| formula | space group | functional | theoretical band-gap energy [eV] |
|---|---|---|---|
| monoclinic Bi₃SbS₂Te₄ | Pm | HSE06+D3 | 0.7 |